r2SCAN gives Cr1 Pt12 Sn3 in P4/mmm a formation energy of -0.4 eV per atom.